Task: estimate the r2SCAN result for an H atom (neighbours Zn at 1.64 Å (which has 1 O), Ga at 1.70 Å (3 O); nearest O at 2.54 and 2.77 Å) at an O vacancy holding one H (charge -1; as H on metal; the missing O was bonded to 1 Ga and 2 Zn; nearest metals Zn at 1.8 Å, Zn at 2.5 Å, Ga at 2.7 Å, Zn at 3.4 Å and Ga at 3.8 Å) in low-density amorphous structure of InGaZnO4 at 5.53 grams per cubic centimetre (remark: such values missed their lab check, which had only other elements; a learned potential made the glass; metals trap two of the electrons, and in HSE06 such forms are almost never as stable as charge +1).
Answer: ²H quadrupole coupling constant C_Q 0.057 MHz and EFG tensor asymmetry 0.71